Calculated properties

With TM, we obtain for Mg2 P1 Rh2 (P4/mbm) an E_form of -0.55 eV per atom. Calculations on Bi1 S1 Sb1 Se2 (P3m1) with DFT-LDA yield an E_form of -0.33 eV per atom. With r2SCAN+D3(BJ), we obtain for Hf2 S3 Sn2 Te5 (P1) an E_form of -0.76 eV per atom. With DFT (PBEsol), we obtain for Pt1 Rb2 S2 (Immm) an E_form of -0.96 eV per atom. With r2SCAN+D3(BJ), we obtain for Cl1 I2 Rh1 (C2/m) an E_form of -0.71 eV per atom. With PET-OMat-S (machine-learned potential), we obtain for WVSiGe3 (Amm2) an E_form of -0.09 eV per atom. Calculations on Au1 Cu1 Sn1 Zr1 (Pmmm) with PET-OMat-S (machine-learned potential) yield an E_form of -0.31 eV per atom. Calculations on Al4 As2 N1 P1 (P3m1) with revTPSS (remark: doubtful: it includes the strain energy of another functional's geometry) yield an E_form of -0.45 eV per atom. Calculations on Ni1 Ru1 Si2 (P4mm) with BLYP yield an E_form of -0.25 eV per atom. With DFT (r2SCAN), we obtain for Hg5MnSe2Te4 (P3m1) (remark: not the ground state) an E_form of -0.27 eV per atom. Calculations on Ga2 Mn1 V1 (F-43m) with RPA@PBEsol (remark: doubtful: it includes the strain energy of another functional's geometry) yield an E_form of -0.05 eV per atom. Calculations on B4 In2 P3 Sb3 (P3m1) with DFT (PBEsol) yield an E_form of 0.20 eV per atom.